Q: What does vdW-DF2 give for the (010) iridium(III) sulfide surface in Pbcn (t_film = 9.0 Å) (remark: doubtful: the gap is so narrow that the bands may be crossed or inverted)?
A: The computed minimum direct band gap is 0.132 eV.

Task: estimate the r²SCAN+D3(BJ) result for LaTaO4 in Cmc21.
Answer: computed largest eigenvalue gap in the neighborhood of the Fermi level 3.863 eV and computed HOMO-LUMO gap 3.863 eV